rVV10 gives a hafnium substitutional on niobium (HfNb) (site 3 of 3) in 4H-niobium(IV) selenide (1 of 12 replaced) a density of electronic states g(E) within roughly 0.4 eV on either side of the Fermi level of 0.744 states/eV per atom. r2SCAN meta-GGA gives Mg4IrPtSi2 (space group P-6m2) a density of electronic states g(E) within roughly 0.4 eV on either side of the Fermi level of 0.167 states/eV per atom. rev-vdW-DF2 gives the neutral silicon vacancy (VSi) (site 5 of 7) in Sn5Si7 (space group Pmm2) (supercell of 24 atoms) a calculated E_LUMO − E_HOMO of 0.000 eV. r2SCAN+D3(BJ) gives TaMo3S6Se2 (space group P-6m2) a density of electronic states g(E) within roughly 0.4 eV on either side of the Fermi level of 0.186 states/eV per atom.